Computed values

We ran PBE on rhombohedral Ga$_5$AlP$_2$As$_4$ in R3 and found that its m$_h$* (harmonic average over directions) is 0.149 m₀.

When GaAlB2As4 in Pmm2 is calculated with LDA, the m$_h$* (harmonic average over directions) is 0.750 m₀.